DFT results

Calculations on monoclinic ZrVSe4 (Pc) (+0.8% biaxial strain in the (001) plane) with LDA yield a density of states N(E) averaged over approximately E_F ± 0.4 eV of 0.393 states/eV per atom, a spin polarisation of the electronic states near the Fermi level of 70.94 %, a max. atomic spin moment m_s of 1.474 μ_B, an energy difference ΔE with respect to the unstrained lattice of 0.976 meV per atom and an average of the two in-plane principal stresses (tension taken as positive) of 0.958 GPa.

With PBE, we obtain for tetragonal SnPb4Ge5 (I-4m2) a density of 6.643 g/cm³, a ⟨d_NN⟩ of 2.764 angstrom, an a of 4.524 angstrom, a cell length c of 32.02 angstrom and an average nearest-neighbor distance at the 4-coordinate Pb site of 2.783 angstrom.

Calculations on orthorhombic bismuth tantalate (BiTaO4) (Cmmm) with PBE yield an enthalpy of formation of -2.08 eV/atom.

With PBEsol, we obtain for monoclinic Ga5AlP6 (Cm) (-2% biaxial strain in the (001) plane) a volume of 19.5 Å³ per atom.

Calculations on tetragonal zirconium germanate (ZrGeO4) (I-4m2) with HSE06@PBE yield a calculated electronic band gap of 4.94 eV.

With PBE, we obtain for monoclinic Hf4CN3 (C2/m) (started as C2/m (form 1)) a volume of 11.8 Å³ per atom.

Calculations on tetragonal CrTiN2 (P4/mmm) (+1.2% uniaxial strain along [001]) with PBEsol yield an average transverse strain of -0.190 %.

Calculations on orthorhombic MgZn2O3 (Cmc2_1) (+3% biaxial strain in the (001) plane) with PBEsol (remark: doubtful: the differences between the cells may be largely numerical noise or rounding) yield a m_e* of 0.23 m_e.

With PBE+U, we obtain for orthorhombic RbFeInF6 (Imma) a volume of 18.3 Å³ per atom.

Calculations on hexagonal indium monotelluride (InTe) (P-6m2) with optB88-vdW yield an enthalpy of formation of -0.35 eV/atom. In experiments on InTe (I4/mcm), the formation enthalpy is -17.2 kcal/mol (298 K).

Calculations on rhombohedral Li2TaNbO6 (R-3) (+2.4% uniaxial strain along [1-100], other dimensions held) with HSE06@PBE yield a calculated min. direct gap of 4.746 eV.

Calculations on In2Ga2SSe3 (P3m1) (-1.5% biaxial strain in the (0001) plane, other dimensions held) with PET-OMat-S+D3(BJ) (machine-learned potential) yield an energy difference ΔE with respect to the unstrained lattice of 3.937 meV per atom and an average of the two in-plane principal stresses (tension taken as positive) of -1.694 GPa.

With r²SCAN, we obtain for rhombohedral CdHgSe2 (R3m) an enthalpy of formation of -0.51 eV/atom.

With PBE+SOC, we obtain for trigonal AuGa2 (P-3m1) (remark: doubtful) a mean Fermi speed of 10.75 10⁵ m/s.

Calculations on cinnabar-type mercury selenide (on the lattice of HgS) with PBE+D3(BJ) yield a m_e* of 1.59 m_e. In the lab, unstrained HgSe (zinc blende, F-43m) shows an electron mass of 0.03 m_e.

Calculations on tetragonal LuBiGa2O6 (P4/mmm) with HSE06@PBE yield a calculated min. direct gap of 3.799 eV.